{"formula": "BaNi2Pb2O7", "sg": "I4/mmm", "case": "cell parameters taken from BaNi2Sn2O7", "xc": "r2SCAN", "density of states N(E) averaged over approximately EF ± 0.4 eV [states/eV per atom]": 0.060, "spin polarisation near the Fermi level [%]": 66.83, "largest local magnetic moment (spin contribution) [Bohr magnetons]": 1.679}
{"formula": "ZrNi4Ag", "sg": "F-43m", "case": "(001)-plane biaxial strain: +1.2%", "xc": "PBEsol", "ρ(300 K) [μΩ-cm]": 13.8}